r2SCAN run on monoclinic IrTa8Ti2 in C2/m, #12 finished: ⟨q_Bader⟩(Ti) = 1.00 e, ⟨q_Bader⟩(Ta) = 0.03 e, ⟨q_Bader⟩(Ir) = -2.20 e
r2SCAN+rVV10 run on monoclinic C16H13BBrNO2 in P21, #4 finished: ⟨q_Bader⟩(C) = 0.06 e, ⟨q_Bader⟩(H) = 0.06 e, ⟨q_Bader⟩(B) = 2.28 e, ⟨q_Bader⟩(O) = -1.33 e, ⟨q_Bader⟩(N) = -1.29 e, ⟨q_Bader⟩(Br) = -0.11 e
r2SCAN run on orthorhombic In5Pd6Ca in Cmmm, #65 finished: ⟨q_Bader⟩(Ca) = 1.34 e, ⟨q_Bader⟩(Pd) = -0.68 e, ⟨q_Bader⟩(In) = 0.54 e
r2SCAN run on rhombohedral AlPb4Sb3O13 in R3m, #160 finished: ⟨q_Bader⟩(Pb) = 1.39 e, ⟨q_Bader⟩(Al) = 2.60 e, ⟨q_Bader⟩(Sb) = 3.10 e, ⟨q_Bader⟩(O) = -1.34 e
r2SCAN run on tetragonal ZnNi9As2 in I4/mmm, #139 finished: ⟨q_Bader⟩(Ni) = 0.01 e, ⟨q_Bader⟩(Zn) = 0.31 e, ⟨q_Bader⟩(As) = -0.21 e
r2SCAN run on monoclinic Au2Y6Se3S in C2/m, #12 finished: ⟨q_Bader⟩(Y) = 1.77 e, ⟨q_Bader⟩(Au) = -2.13 e, ⟨q_Bader⟩(Se) = -1.56 e, ⟨q_Bader⟩(S) = -1.67 e
r2SCAN run on PrPtSn in P-62m finished: ⟨q_Bader⟩(Pr) = 1.57 e, ⟨q_Bader⟩(Pt) = -1.58 e, ⟨q_Bader⟩(Sn) = 0.02 e
r2SCAN+rVV10 run on monoclinic BiY2K3S6 in C2/m, #12 finished: ⟨q_Bader⟩(K) = 0.80 e, ⟨q_Bader⟩(Y) = 2.04 e, ⟨q_Bader⟩(Bi) = 1.39 e, ⟨q_Bader⟩(S) = -1.31 e